Calculated properties

CaBeS2 (No. 122) was studied in HSE06, where its calculated bandgap equals 3.81 eV.

Within r2SCAN+rVV10, HgCdO2 (No. 12) is found to have a calculated bandgap of 1.03 eV.